Compound; Symmetry; Theory; Remark; Electron effective mass m* [m₀]
monoclinic ZnHgCdSe3; Cm, No. 8; r2SCAN; -; 0.06
monoclinic ScLiI4; P2/m, No. 10; LDA; doubtful; 0.77
YScAlN3; P3m1; LAK; -; 0.34
rhombohedral thallium lead iodide (TlPbI3); R-3, No. 148; PBEsol; doubtful; 0.57
rhombohedral HgMgO2; R-3m, No. 166; PBEsol; doubtful; 0.42
rhombohedral TlRbI2; R3m, No. 160; TASK; -; 0.53
tetragonal In3NaAs2Te2; P-4m2, No. 115; r2SCAN; -; 0.08
trigonal ZnHgCdS3; P3m1, No. 156; r2SCAN; -; 0.12
monoclinic VCuLi2S3Se; Cm, No. 8; r2SCAN; -; 2.09
In2HfN2; R-3m; BEEF-vdW; -; 0.67
LaGaSe2; Pm; r2SCAN; -; 0.49
triclinic Al2Sr2Si2PN5; P1, No. 1; vdW-DF3-opt1; -; 0.75
cubic RhMgAgH6; F-43m, No. 216; r²SCAN+SOC; -; 0.58
monoclinic K3CsFr2Cl6; C2/m, No. 12; r2SCAN; -; 0.42
rhombohedral CdGeIn4O8; R3m, No. 160; LDA; doubtful: the gap is so narrow that the bands may be inverted; 0.83
InGaAlBAs2N2; P1; TASK; doubtful: the gap is so narrow that the bands may be inverted; 0.24